{"formula": "In2TaNbO8", "sg": "P2", "xc": "MACE-MPA-0 (machine-learned potential)", "volume [Å³/atom]": 12.6}
{"formula": "HfZr2Ru3Ge2Si", "sg": "No. 38", "xc": "MACE-MPA-0 (machine-learned potential)", "volume [Å³/atom]": 16.3}